DFT results

| crystal | space group | system | theory | remark | result |
|---|---|---|---|---|---|
| L12 Pt3Ag | Pm-3m | +0.8% uniaxial strain along [001] | HSE06 hybrid DFT | doubtful | average DOS within approximately ±0.2 eV of the Fermi level 0.642 states/eV per atom |
| MgO | - | under uniaxial strain of +2.25% in the [111] direction, other dimensions fixed | DFT (PBEsol) | - | strain energy per atom 5.022 meV/atom; uniaxial tensile stress (negative in compression) 7.650 GPa |
| CsNaHgF6 | P312, trigonal | - | HISS+SOC | - | volume 21.2 Å³/atom |
| Cs2AuI | R3m, rhombohedral | - | PET-MAD-S 1.6 (machine-learned potential) | - | B_0 9 GPa |
| K2TeO4 | I4/mmm, tetragonal | - | TASK | - | calculated electronic band gap 2.42 eV |
| Na2LaBiS4 | P2/m, monoclinic | - | PET-OMat-S (machine-learned potential) | - | B_0 39 GPa |
| Ba2SbBr | P4/mmm, tetragonal | - | DFT-LDA | - | average DOS within approximately ±0.2 eV of the Fermi level 0.140 states/eV per atom |
| Ir2TiAl4 | R-3m, rhombohedral | - | HSEsol | - | volume 15.0 Å³/atom |
| NbCoSi | F-43m, cubic | - | DFT (PBEsol) | - | volume 14.4 Å³/atom |
| Cs4Si2As3P | Cm, monoclinic | - | DFT (PBEsol) | - | calculated electronic band gap 1.08 eV |
| Bi4Te4I3Cl | Cm | - | HSE06+D3(BJ) | - | calculated electronic band gap 1.64 eV |
| CsBe4P3 | P4/mmm, tetragonal | pressure: 8 GPa | HISS | - | calculated electronic band gap 1.46 eV |